Simulation summary

[r2SCAN+rVV10] Sn2SiTe6 (P-1, triclinic): density = 5.94 g/cm³, energy above competing phases = 24 meV/atom, cohesive energy = 3.12 eV/atom, states at Fermi level = 0.34 per eV per atom
[r2SCAN+U] FePO4 (P-42c, tetragonal): density = 3.19 g/cm³, energy above competing phases = 110 meV/atom [experimental value: FePO4 (phase not stated): density = 3.04 g/cm³]
[r2SCAN+rVV10] BiAl2Se5 (P21/c): density = 4.84 g/cm³, energy above competing phases = 17 meV/atom, cohesive energy = 3.69 eV/atom
[DFT-r2SCAN] Sr2LaO3 (P-3m1, trigonal): density = 5.11 g/cm³, energy above competing phases = 51 meV/atom, cohesive energy = 5.65 eV/atom, states at Fermi level = 0.09 per eV per atom